am-In2O3, O atom (of a hydroxyl; neighbours In at 2.19 Å (which has 5 O), In at 2.24 Å (7 O), In at 2.28 Å (6 O); H at 1.004 Å; 1.0 Å from the defect) at interstitial H (charge -1; as a hydroxyl; nearest metals In at 2.4 Å, In at 2.5 Å, In at 2.6 Å, In at 2.8 Å and In at 3.1 Å) | LAK ΔSCF on r2SCAN geometries (remark: a learned potential made the glass; the structure isn't a minimum in HSE06; metals trap two of the electrons, and in HSE06 such forms are almost never as stable as charge +1; includes a lasting rearrangement of the glass; without the cell's charged background, about 0.2 eV higher per unit of positive charge) | O 1s chemical shift in binding energy, referenced to the average of all O sites in the defect-free film 1.37 eV
amorphous In-Zn oxide (In:Zn = 1:2), O atom (neighbours Zn at 2.00 Å (which has 4 O), In at 2.09 Å (5 O), In at 2.21 Å (6 O), Zn at 2.33 Å (5 O)), defect-free, quenched sample 1 | LAK ΔSCF on r2SCAN geometries (remark: not checked against measurements; a learned potential made the glass) | O 1s chemical shift in binding energy, referenced to the average of all O sites in the defect-free film -0.31 eV
α-cristobalite SiO2(101) with 4.9 single silanols per nm², O atom (in C4H10AlO4; bonded to C and Al; accepting an H bond from O) of the adsorbed product of the step O-AlMe(OiPr)* + O3 → O-Al(OiPr)(CH2-OOOH)* (earlier: AlMe2(OiPr) monomer binds at O-H and loses Me as CH4), coverage 0.61 per nm² | r2SCAN ΔSCF on r2SCAN+rVV10 geometries (remark: not checked against measurements; the product may have lower forms) | ΔEB(O 1s) relative to gas-phase Al(CH3)2(OiPr) (O bonded to C and Al) 0.12 eV | initial-state part of the O 1s shift (relative to O bonded to C and Al in gaseous AlMe2(OiPr)) 0.75 eV | final-state (screening) part of the O 1s shift (relative to O bonded to C and Al in gaseous AlMe2(OiPr)) -0.63 eV
amorphous SiO2 on amorphous InGaZnO4, O atom (bonded to 1 Si at 1.67 Å and 2 In at 2.09 to 2.19 Å; 2.9 Å from the defect's centre; 1.2 Å into the amorphous InGaZnO4 from the interface) at an O vacancy with added F (charge +1; 1.3 Å into the amorphous InGaZnO4 from the interface) in a stack | r2SCAN ΔSCF on HSE06 geometries (remark: atoms' shifts narrowly missed their lab check; one small model of the interface; includes a wider rearrangement of the stack) | O 1s binding energy shift with respect to the same atom without the defect 0.88 eV
am-Al2O3 with a surface F concentration of 7.2 at./nm², O atom (bonded to H and C, and to Al of the surface) of intact adsorbed EtOH, adsorption density 0.90 nm⁻² | HSE06 ΔSCF on r2SCAN+rVV10 geometries (remark: not checked against measurements; one small patch, and a learned potential made the glass; the surface is metastable, as it has a lower form) | core-level O 1s binding-energy shift (relative to O bonded to H and C in gaseous EtOH) 2.33 eV
amorphous InGaZnO4 quenched at 3 K/ps, O atom (neighbours Ga at 1.88 Å (which has 4 O), Ga at 2.03 Å (5 O), In at 2.12 Å (5 O); 2.09 Å from the defect) at an O vacancy (charge +2; the missing O was bonded to 1 In, 1 Ga and 2 Zn; nearest metals Ga at 1.9 Å, In at 2.1 Å, Zn at 2.5 Å, Zn at 2.5 Å and In at 3.7 Å) | r2SCAN ΔSCF (remark: not checked against measurements; a learned potential made the glass; without the cell's charged background, about 0.2 eV higher per unit of positive charge) | O 1s chemical shift in binding energy, referenced to the average of all O sites in the defect-free film 0.35 eV
clean Ir(111), O atom (bonded to C; O-C 1.17 Å; one of 3 alike) of intact adsorbed Mo(CO)6, adsorption density 0.98 nm⁻² | r2SCAN ΔSCF on r2SCAN+rVV10 geometries (remark: not checked against measurements; at best metastable, as a reacted form is lower) | O 1s binding energy plus the adsorbate-free surface's work function, minus the 1s binding energy of O bonded to C in gaseous hexacarbonylmolybdenum -3.08 eV | initial-state part of the O 1s shift (relative to O bonded to C in gaseous hexacarbonylmolybdenum, after adding the adsorbate-free surface's work function) -0.59 eV | final-state (screening) part of the O 1s shift (relative to O bonded to C in gaseous hexacarbonylmolybdenum, after adding the adsorbate-free surface's work function) -2.49 eV
non-crystalline Ga-Zn oxide of metal composition Ga:Zn = 1:2, O atom (neighbours Ga at 1.80 Å (which has 4 O), Zn at 2.02 Å (4 O), Zn at 2.02 Å (5 O)), pristine structure from quench run 2 | LAK ΔSCF on r2SCAN geometries (remark: not checked against measurements; a learned potential made the glass) | O 1s chemical shift in binding energy, referenced to the average of all O sites in the defect-free film -0.01 eV
amorphous In-Ga-Zn-O (In:Ga:Zn = 1:1:2), O atom (of a hydroxyl; neighbours Zn at 1.97 Å (which has 4 O), In at 2.13 Å (6 O); H at 0.986 Å; 0.99 Å from the defect) at interstitial H (charge +1; as a hydroxyl; nearest metals Zn at 2.6 Å, In at 2.6 Å, In at 2.8 Å, Zn at 2.8 Å and Ga at 3.0 Å) | r2SCAN ΔSCF (remark: a learned potential made the glass; without the cell's charged background, about 0.2 eV higher per unit of positive charge) | O 1s chemical shift in binding energy, referenced to the average of all O sites in the defect-free film 1.01 eV
amorphous In-Ga-Zn-O (In:Ga:Zn = 10:1:1), O atom (neighbours Zn at 2.02 Å (which has 4 O), In at 2.15 Å (5 O), In at 2.17 Å (5 O), In at 2.22 Å (6 O); H at 2.26 Å; 2.26 Å from the defect) at interstitial H (charge -1; as H on metal; nearest metals In at 1.7 Å, In at 2.2 Å, Zn at 2.3 Å, Zn at 3.4 Å and In at 3.5 Å) | r2SCAN ΔSCF (remark: not checked against measurements; a learned potential made the glass; usually not the lowest form at this charge; includes a lasting rearrangement of the glass; without the cell's charged background, about 0.2 eV higher per unit of positive charge) | O 1s chemical shift in binding energy, referenced to the average of all O sites in the defect-free film 0.49 eV
uncovered, distorted (100) face of TaN in its cubic phase, O atom (in CHO2; bonded to C, and to Ta of the surface; one of 2 alike) of reacted HCOOH (split into CHO2 (on Ta) and H (on N)), adsorption density 0.65 nm⁻² | PBEsol ΔSCF on r2SCAN+rVV10 geometries (remark: not checked against measurements; the thin slab distorts; the surface is metastable, as it has a lower form; the slab is probably too thin, so it may be 0.4 eV off; other products may be lower) | O 1s CLS vs. C-bonded O in gas-phase HCOOH (WF of the adsorbate-free surface added) -2.88 eV
(001)-oriented monoclinic HfO2 between two (111)-oriented TiN electrodes, O atom (bonded to 4 Hf at 2.09 to 2.24 Å; 4.1 Å into the monoclinic HfO2(001) from the electrode's outer plane) in a stack | LAK ΔSCF on r2SCAN geometries (remark: atoms' shifts narrowly missed their lab check; one small model of the interface; the shift's zero is unsure by a few tenths of an eV) | O 1s binding energy shift relative to the average in monoclinic HfO2(001) at 3 to 5.5 Å from the metal 0.33 eV